## ordered Ca4Ga0.25Al5.75O13 (I-4)
r2SCAN results
V/N: 14.8 A^3/atom

## W2Ag2O7 (P-1)
the study of doping limits (r2SCAN, against HSE06's band edges) results
depth of the n-type pinning level below the bottom of the conduction band: 0.81 eV
p-type pinning energy relative to the VBM: 0.57 eV

## Zr3SiO8 (I-42m)
r2SCAN results
theoretical minimum direct band gap: 4.68 eV

## HfSr6O8 (Fm-3m)
HSE06 results
theoretical minimum direct band gap: 5.12 eV

## Y3Gd5O12 (I2_12_12_1)
r2SCAN+rVV10 results
ΔE_f: -3.83 eV/atom

## Fe2TmB2(001) surface (I4/mmm)
RPBE results
ΔE_H (RPBE): -0.71 eV

## Sc8C2N3 (C2/m), neutral N vacancy, N-rich
r2SCAN results
ΔE_f: 4.18 eV

## TaBaO3 (Pm-3m)
r2SCAN results
remark: −1.72 eV on another face
r2SCAN-calculated hydrogen adsorption energy ΔE_H: -1.45 eV